## alpha-cristobalite GeO2 (P41212), (001) surface, ending in O over Ge
DFT (r2SCAN) results
shift of the outer O atoms toward the vacuum, relative to the slab midplane: 0.22 Å

## Y8CuAl3 (10-10) surface (P63mc), top layer half a layer of Y, then Y
DFT (r2SCAN) results
shift of the outer Y atoms toward the vacuum, relative to the slab midplane: -0.36 Å

## Bi3Mn2Sb3O14 (11-20) surface (R-3m), top layer half a layer of Bi2Sb2, then 2 O
r2SCAN+U results
shift of the outer Bi atoms toward the vacuum, relative to the slab midplane: -0.12 Å
shift of the outer Sb atoms toward the vacuum, relative to the slab midplane: -0.12 Å

## Sc4AsS2 (130) surface (Cmcm), top layer ScAs, then 2 Sc
DFT (r2SCAN) results
shift of the outer As atoms toward the vacuum, relative to the slab midplane: 0.06 Å
shift of the outer Sc atoms toward the vacuum, relative to the slab midplane: -0.24 Å

## lithium tetrachlorogallate (LiGaCl4) (P21/c), (001) surface plane, top layer 2 Cl, then Li
DFT (r2SCAN) results
shift of the outer Cl atoms toward the vacuum, relative to the slab midplane: 0.04 Å

## dimolybdenum nitride (Mo2N) (Pmmn), (011) surface plane, top layer N (out of MoN), then Mo (out of MoN) and Mo
DFT (r2SCAN) results
shift of the outer N atoms toward the vacuum, relative to the slab midplane: -0.24 Å

## SmCu4Ag (110) surface (F-43m), top layer half a layer of Cu, then SmCu2Ag
DFT (r2SCAN) results
shift of the outer Cu atoms toward the vacuum, relative to the slab midplane: -0.20 Å

## BaMgTe2O7 (Ama2), (010) surface, ending in Ba over 2 O
DFT (r2SCAN) results
shift of the outer Ba atoms toward the vacuum, relative to the slab midplane: -0.50 Å

## AgCuTiTe3 (C2/m), (010) surface, ending in AgCuTiTe3 over AgCuTiTe3
r2SCAN+rVV10 results
shift of the outer Ag atoms toward the vacuum, relative to the slab midplane: -0.28 Å
shift of the outer Cu atoms toward the vacuum, relative to the slab midplane: -0.39 Å
shift of the outer Ti atoms toward the vacuum, relative to the slab midplane: -0.60 Å

## MgInGaF6 (P312), (11-20) surface, ending in F over F and F
DFT (r2SCAN) results
shift of the outer F atoms toward the vacuum, relative to the slab midplane: 0.00 Å

## Rb3AsO4 (Pnma), (010) surface, ending in Rb over O
DFT (r2SCAN) results
shift of the outer Rb atoms toward the vacuum, relative to the slab midplane: -0.22 Å

## Gd3YO6 (21-34) surface (R-3), top layer GdO2, then Gd
DFT (r2SCAN) results
shift of the outer O atoms toward the vacuum, relative to the slab midplane: -0.11 Å
shift of the outer Gd atoms toward the vacuum, relative to the slab midplane: -0.23 Å